DFT results

Within r2SCAN+rVV10, the band of the antisymmetric C-H stretch of CH3 bonded to C (6 modes per cell) at the reacting site after the step O-H* + Hf(OEt)4 → O-Hf(OEt)3* + EtOH on α-cristobalite SiO₂(101) slab bearing 4.9 single silanols (≡Si-OH) per square nanometer of surface (supercell cross-section 1.6 nm²) (remark: the product may have lower forms) is found to have a mean length of the stretching bonds of 1.093 Å and a Cartesian force constant between the bond's two atoms (along the bond) of 29.8 eV/Å².
Within PBEsol, the band of the N-H stretch of hydrogen-bonded NH2 bonded to Si (the higher in wavenumber of 2 such; one mode per cell) at the reacting site before the step N-H* + N-Hf(NH2)3* → (N)2Hf(NH2)2* + NH3 (earlier: HfCl4 binds at N-H and loses Cl as HCl, then NH3 replaces the grafted group's Cl with NH2, releasing HCl (three times)) on β-Si3N4(0001) with 6.0 NH2 and 6.0 NH per nm² (1.5 nm² cell) is found to have a mean length of the stretching bonds of 1.041 Å.